[HSEsol] monoclinic Pd2TeSe3 (space group P21, #4): calculated electronic band gap = 0.00 eV
[DFT-PBE] tetragonal HfWO4 (space group I-4m2, #119): calculated electronic band gap = 0.00 eV
[DFT-PBEsol] rhombohedral RuCuAl4 (space group R-3m, #166), (11-20) surface, film thickness 4.1 Å: calculated electronic band gap = 0.00 eV
[DFT-PBEsol] tetragonal Sr2Bi (space group I4/mmm, #139), (100) surface, film thickness 5.0 Å: calculated electronic band gap = 0.17 eV